First-principles data

MACE-MPA-0 (machine-learned potential) run on Mo3ReS6Se2 (space group Pmm2), neutral S-on-Se antisite, 24-atom cell, from the pure elements (remark: doubtful: it includes the strain energy of another functional's geometry) finished: formation enthalpy = -0.69 eV
MACE-MPA-0 (machine-learned potential) run on Mg2InAl3O8 (space group C2/m), neutral O vacancy (next to 1 Al), 28-atom cell, from the pure elements finished: formation enthalpy = 5.78 eV
HISS+SOC run on MgCd2S2Te(11-20) slab (space group #156), film thickness 10.6 Å finished: calculated band gap = 2.30 eV
DFT-PBEsol run on SrRuCoO6 (space group P312), neutral O vacancy, 27-atom cell, from the pure elements (remark: doubtful) finished: formation enthalpy = 2.12 eV
r2SCAN+D3(BJ) run on HfTiPtS6 (space group #156), Se(S) (site 6 of 6), on 1 of 24 sublattice sites finished: cell parameter a = 3.537 Å, c-axis lattice parameter = 16.83 Å, avg. dopant–NN distance (3 neighbors) = 2.640 Å, relative change in mean atomic volume = 0.551 %
DFT-PBEsol run on MgCd4HgS6 (space group #8), Hg(Cd)^{×} (site 1 of 4), 36-atom cell, chemical potentials of the pure elements finished: formation enthalpy = 0.92 eV
HSE06+D3(BJ) run on AlGa3TeSeS2 (space group Cm) finished: median optical excitation energy = 5.768 eV
DFT-HSE06 run on PdCu3 (space group #194) finished: near-Fermi-level density of states (DOS, window half-width ≈ 0.2 eV) = 0.245 states/eV per atom
DFT (LDA) run on ordered In0.2Ga0.6Al0.2Sb (space group #1), Va(Sb)^{×} (next to 1 Al and 3 Ga), 30 atoms/cell finished: calculated electronic gap between occupied and empty levels = 0.000 eV
DFT-HSE06 run on ordered Hg0.4Zn0.6Te(010) slab (space group #8), film thickness 6.6 Å finished: calculated direct band gap = 2.013 eV
DFT-PBEsol run on Ti2GaN (space group P63/mmc), Ag substituting for Ga, 1 in 8 finished: near-Fermi-level density of states (DOS, window half-width ≈ 0.4 eV) = 0.444 states/eV per atom
DFT (LDA) run on ZrVTe4 (space group P2/m), sheet, 2 layers (remark: doubtful) finished: near-Fermi-level density of states (DOS, window half-width ≈ 0.2 eV) = 0.638 states/eV per atom, spin polarisation of the electronic states near the Fermi level = 64.54 %
PET-OMAD-S (machine-learned potential) run on LiZrSe2 (space group #164) finished: atomic volume = 19.4 Å^3/atom
DFT-r2SCAN run on Mg7InSn2 (space group I4/mmm), (100) surface, 7.2 Å film finished: electron work function = 3.95 eV
DFT-HSE06 run on Co3PtNi3(0001) slab (space group #176), film thickness 8.2 Å finished: magnetization M = 1.35 μB per atom
DFT-HSE06 run on m-zirconia, Mg(Zr), on 1 of 8 sublattice sites finished: substitution energy = 8.23 eV